Simulation summary

Calculations on BaCoIn3 in Pm-3m (on the lattice of BaRuIn3) with r2SCAN yield a DOS near EF (about ±0.2 eV) of 0.601 states/eV per atom, a maximum site-projected spin moment of 1.452 Bohr magnetons, a direction-averaged Drude plasma frequency of 4.029 eV and a ⟨ρλ⟩ (orientational average) of 20.13 10⁻¹⁶ Ω m².
With HSE06, we obtain for monoclinic chromium copper telluride CrCuTe4 in P2/m (keeping the CrAuTe4 lattice) a DOS near EF (about ±0.2 eV) of 0.134 states/eV per atom, a spin polarisation of the electronic states near the Fermi level of 38.54 % and a maximum site-projected spin moment of 3.462 Bohr magnetons.
With PBEsol, we obtain for Zr2CO in R-3m (at 2 GPa) a DOS near EF (about ±0.2 eV) of 0.295 states/eV per atom, a ⟨vF⟩ of 6.775 10⁵ m/s, a direction-averaged Drude plasma frequency of 6.069 eV, an intraband plasma energy for polarisation parallel to the basal plane of 6.864 eV, an intraband plasma frequency ωp (E ∥ c) of 4.034 eV and a ⟨ρλ⟩ (orientational average) of 11.33 10⁻¹⁶ Ω m².
Calculations on trigonal tantalum hafnium molybdenum phosphide Ta2HfMoP4 in P3m1 (keeping the Ta2NbMoP4 lattice) with vdW-DF3-opt1 yield a DOS near EF (about ±0.2 eV) of 0.277 states/eV per atom.
Calculations on full-Heusler TiCo2Ge with PBEsol yield a DOS near EF (about ±0.2 eV) of 0.419 states/eV per atom, a ⟨vF⟩ of 2.534 10⁵ m/s, a spin polarisation of the electronic states near the Fermi level of 22.92 % and a maximum site-projected spin moment of 1.010 Bohr magnetons.
Calculations on Mn2B in I4/mcm with HSEsol yield a DOS near EF (about ±0.2 eV) of 0.444 states/eV per atom.
Calculations on cubic intermetallic MgTiPd2 in Fm-3m with PBEsol yield a DOS near EF (about ±0.2 eV) of 0.829 states/eV per atom, a ⟨vF⟩ of 3.849 10⁵ m/s, a direction-averaged Drude plasma frequency of 4.650 eV and a ⟨ρλ⟩ (orientational average) of 9.137 10⁻¹⁶ Ω m².
With WC, we obtain for L12 TaRh3 (applied [110]–[001] shear of +6.75%) a DOS near EF (about ±0.2 eV) of 0.549 states/eV per atom and a ⟨vF⟩ of 5.168 10⁵ m/s.